Formula & Symmetry & Case & Functional & Remark & Result \\
\hline
hydroxylated monoclinic HfO$_2$($\bar{1}$11) surface (2.3 terminal OH/nm², 2.3 bridging OH/nm²) & - & N atom (in C6H15HfN2; bonded to 2 C and Hf, and to Hf of the surface; N-C 1.46 to 1.49 Å, N-Hf 2.15 Å, N-surface Hf 2.27 Å) of the adsorbed product of the step O-Hf(NEtMe)3* → O-Hf(NEtMe)(NMeCHMe)* + HNEtMe (earlier: Hf(NEtMe)4 binds at O-H and loses NEtMe as HNEtMe), surface coverage 0.76 nm⁻² & PBEsol ΔSCF on r2SCAN+rVV10 geometries & its lab check passed, but had no case like this; the product may have lower forms & core-level N 1s binding energy (from the vacuum level of the adsorbate-free surface, calibrated to one measured line) 402.90 eV \\
amorphous InGaZnO$_4$ (a-InGaZnO$_4$) & - & O atom (bonded to 1 In, 1 Ga and 1 Zn; 1.59 Å from the defect) at an O vacancy holding two H (charge +2; as one H on metal and a hydroxyl; the missing O was bonded to 3 In and 1 Zn; nearest metals Zn at 1.7 Å, In at 2.2 Å, In at 2.3 Å, In at 2.5 Å and Zn at 3.0 Å) & LAK on r2SCAN geometries & such values missed their lab check; a learned potential made the glass & quadrupole coupling C_Q of ¹⁷O 4.03 MHz \\
H-terminated Ge(100)-(2×1) (one H per dimer atom) & - & etch step (*Ge)2(*GeH)GeH + HF(g) + H2O(g) → (*Ge)(*GeH)GeHF + *GeH + H2O(g) (HF breaking the Ge-Ge back bond, with H2O as the proton's relay), cell area 1.28 nm² & r2SCAN+rVV10 & - & Ge-F distance at the transition state (a bond that the reaction forms) 1.84 Å; O-H distance at the transition state (a bond that the reaction forms) 1.01 Å; Ge-H distance at the transition state (a bond that the reaction forms) 1.87 Å; F-H distance at the transition state (a bond that the reaction breaks) 1.49 Å; O-H distance at the transition state (a bond that the reaction breaks) 1.17 Å; Ge-Ge distance at the transition state (a bond that the reaction breaks) 3.48 Å \\
pentatitanium trisilicide & P6$_3$/mcm, #193 & vacancy-mediated Mo diffusion, substitutional on the Ti site, paired with V_Ti & r²SCAN & this method missed its lab check; a lower path may be missing & activation energy of diffusion at a fixed vacancy concentration 3.14 eV \\
gas-phase EI fragmentation C$_2$F$_3$Cl + e⁻ → [C$_2$F$_3$]⁺ + Cl + 2e⁻ & - & parent molecule: chlorotrifluoroethylene & B2GP-PLYP-D3(BJ)//ωB97X-D3(BJ) & this method's mean absolute error is over its lab check's limit; a ground state's spin is unsure & thermochemical threshold energy at 0 K 14.03 eV \\
the aqueous equilibrium [Cu(C2H6O7P2)(H2O)3] + H2O ⇌ [Cu(C2H5O7P2)(H2O)4]⁻ + H⁺ & - & ligand, in any protonation state: 1-hydroxyethane-1,1-diphosphonate & ωB97M-V/SMD//B3LYP-D4 with 12 explicit outer waters & this method missed its lab check; the method's mean absolute error on like measurements is 1.6 log units & pKa at 25 °C 4.9; standard Gibbs energy of reaction at 25 °C 28.1 kJ/mol \\
hydroxylated ($\bar{1}$11) surface of monoclinic ZrO$_2$, with 4.5 bridging OH groups per nm² & - & butylphosphonic acid adsorbed, surface cell area 1.33 nm² & r2SCAN+rVV10 & not checked against measurements; includes a rearrangement of the surface & molecular adsorption energy (negative if bound) -2.47 eV \\
amorphous SiOCN with 11% H (modelled as Si40O40N18C10H14) & - & one CH4 molecule, at one cell's bottleneck, in a ring of 11 Si, 2 C, 2 N and 7 O atoms, centred 2.29 Å from the nearest atom of the undisturbed glass, closest contact H to H 1.88 Å & PBE0-D3(BJ) on r2SCAN+rVV10 geometries & not checked against measurements; the glass is a bond-switching model & barrier to permeation (highest point of the easiest path through the glass, relative to the free gas) 0.29 eV; barrier to diffusion (highest point of the easiest path through the glass, relative to the lowest site) 0.66 eV \\
Ti & P63/mmc & Zr on Ti's site at the I2 stacking fault on (0001) & r²SCAN & this method missed its lab check & change in the fault energy per 1% of sites (estimated for a dilute random solution) -3.8 mJ/m² \\
amorphous 3:1:2 indium-gallium-zinc oxide & - & O atom (bonded to 4 In; 3.24 Å from the defect) at an O vacancy (charge +2; the missing O was bonded to 2 In, 1 Ga and 1 Zn; nearest metals In at 2.1 Å, In at 2.3 Å, Ga at 2.4 Å, Zn at 2.9 Å and Ga at 3.3 Å) & LAK on r2SCAN geometries & such values missed their lab check; a learned potential made the glass; includes a lasting rearrangement of the glass & quadrupole coupling C_Q of ¹⁷O 1.61 MHz \\
boron arsenide & F$\bar{4}$3m, #216 & Frank partial at the edge of an interstitial-type faulted loop, Burgers vector 1/3⟨111⟩, line along ⟨110⟩, fault plane (111), core structure: 5/7 ring, with every atom fourfold, dipole array with cores 17 Å apart & r²SCAN & not checked against measurements; the cell has little or no gap, so it may not be converged & core energy (core radius b, mean of the As and B cores) 1.524 eV/Å; line energy (core, elastic and stacking fault parts, mean of the As and B cores) 1.951 eV/Å \\
adsorbed copper cluster of 4 atoms on single-layer MoSe$_2$ & - & most stable structure located, not reacted with the substrate & rev-vdW-DF2 & the same calculation in r2SCAN+rVV10 missed its lab check & binding energy per atom against isolated adatoms (positive if bound) 0.77 eV; energy to detach one atom as an isolated adatom 1.21 eV; energy per atom relative to the bulk metal 1.57 eV; binding energy per atom against free atoms (positive if bound) 2.02 eV; energy to split into adsorbed clusters of 2 and 2 atoms 1.23 eV \\
amorphous SiO$_2$ surface bearing 4.1 Si-CH$_3$ groups per square nanometer & - & etch step (*O)3Si(CH3) + HF(g) + H2O(g) → (*O)3SiF + CH4(g) + H2O(g) (HF replacing CH3, with H2O as the proton's relay), Si center with bond distances of 1.61, 1.64 and 1.66 Å to O and 1.84 Å to C before reaction, 1.84 Å bond cleaved, 1.45 nm² simulation cell & HSE06-D3(BJ)//r2SCAN+rVV10 & one patch of a glass that a learned potential made; one site of one small amorphous model & calculated gap of the thin slab with its surface states (before the step) 6.96 eV; highest occupied level of the slab (before the step, relative to vacuum) -7.94 eV; lowest unoccupied level of the slab (before the step, relative to vacuum) -0.98 eV; calculated gap of the thin slab with its surface states (at the transition state) 6.49 eV \\
(0001)-oriented GaN with an otherwise H-terminated surface and one Al in place of the nearest top atom of the same kind that is not bound to the reacting site & - & reaction NH3(g) + CH3* → NH2* + CH4(g) (exchange with a surface group; the molecule's H atom bonds to the surface group's C atom, and the rest of the molecule stays on the surface) at a surface Ga atom, H coverage of 3/4 monolayer, adjacent Ga-H group, surface supercell of 1.05 nm² & transition-state theory on rev-vdW-DF2//r2SCAN+rVV10 & not checked against measurements & log10 of the rate of crossing the barrier in s⁻¹ (from the gas at 1 Torr, per free site, 700 °C) 3.5; log10 of the rate of crossing the barrier in s⁻¹ (from the gas at 1 Torr, per free site, 900 °C) 3.3; log10 of the rate of crossing the barrier in s⁻¹ (from the gas at 1 Torr, per free site, 1100 °C) 3.1; log10 of the rate constant of crossing the barrier in s⁻¹ (from the adsorbed state, 700 °C) 6.0; log10 of the rate constant of crossing the barrier in s⁻¹ (from the adsorbed state, 900 °C) 7.2; log10 of the rate constant of crossing the barrier in s⁻¹ (from the adsorbed state, 1100 °C) 8.1 \\
Ce-doped tetragonal ZrO$_2$ (P42/nmc) with 6.25% of the cation sites substituted & - & in-plane lattice fixed to the polar phase's (001) plane at -1% biaxial strain, most stable orientation of this phase, one Zr$_{30}$Ce$_2$O$_{64}$ special quasirandom structure & r²SCAN & not checked against measurements & calculated band gap (counting any defect levels) 2.74 eV \\
electron-impact cracking of SiH(OH)$_3$ gas to SiH(OH)$_2$⁺ + OH + 2e⁻ & - & - & ωB97M-V//ωB97X-D3(BJ) & not checked against measurements & thermochemical threshold energy at 0 K 12.53 eV \\
vacancy-compensated Sr-doped Pca2₁ ZrO$_2$, Sr on 6.25% of cation sites and vacancies on 3.12% of O sites & - & (001) film, +2% biaxial strain, Zr$_{30}$Sr$_2$O$_{62}$ SQS cell, single domain, axis 1 = long axis, axis 3 ∥ P (fluorite reference) & r2SCAN+rVV10 & - & clamped-ion piezoelectric constant e33 0.51 C/m²; internal-strain part of the piezoelectric constant e33 -2.61 C/m²; clamped-ion elastic constant C33 382 GPa \\
gas-phase formation of SiHCl$_3$ and SiH$_3$SiH$_2$Cl from SiCl$_4$ and Si$_2$H$_6$ via ligand exchange & - & - & ωB97X-D3(BJ) & - & Si-Cl distance (reacting bond in the first reactant) 2.02 Å; Si-Cl Mayer bond order (reacting bond in the first reactant) 1.25; Hirshfeld charge on the Si in the first reactant 0.34 e; Si-H distance (reacting bond in the second reactant) 1.49 Å; Si-H Mayer bond order (reacting bond in the second reactant) 0.95; Hirshfeld charge on the Si at the reaction site in the second reactant 0.2 e \\
loss of neutral SH from Ge(SH)$_3$⁻ to form Ge(SH)$_2$⁻ in the gas phase & - & - & ωB97M-V//ωB97X-D3(BJ) & not checked against measurements & dissociation energy at 0 K 3.26 eV \\
Ru(EtCp)2 adsorbed on bare RuAl(110) & - & coverage 1.00 per nm², intact & r2SCAN+rVV10 & partly dissociated, with a bond stretched by over 18%; at best metastable, as a reacted form is lower in r2SCAN+rVV10 & deformation energy of the surface 0.84 eV; deformation energy of the adsorbate 5.40 eV; interaction energy of the deformed adsorbate and surface -8.05 eV; nonlocal dispersion term of the adsorption energy -1.28 eV \\
adsorbed Si$_2$ on Al/Rh-terminated RhAl(110) & - & - & optB88-vdW//rev-vdW-DF2 & the same calculation in rev-vdW-DF2 missed its lab check; an adsorbate's atoms are at most weakly bonded to each other & formation energy (against SiH4(g) and H2(g)) -0.57 eV \\
Ni(CO)$_2$* → Ni(CO)* + CO* step on the Ni-terminated (100) facet of δ-Ni$_2$Si, indexed with b < a < c & - & - & rev-vdW-DF2 & this method missed its lab check & activation barrier from the adsorbed reactant 0.15 eV \\
tantalum disilicide & P6$_2$22, #180 & copper impurity atoms dissolved, chemical-potential range limited by precipitation of the pure elements or by vacancies forming spontaneously, without other compounds as competing phases & optB86b-vdW on r2SCAN geometries & not checked against measurements & equilibrium activation energy of diffusion as an interstitial, from its most stable site (Ta-rich) 4.00 eV; equilibrium activation energy of diffusion as an interstitial, from its most stable site (Si-rich) 3.32 eV \\
clean (100) facet of TiN & - & ordered monolayer of the thiol C11H24OS (R-SH → RS* + ½ H2, R = 11-hydroxyundecyl) & rev-vdW-DF2 & this kind of calculation missed its lab check & packing density with the lowest energy per molecule (out of 3.2, 3.74 and 4.48) 4.48 molecules/nm² \\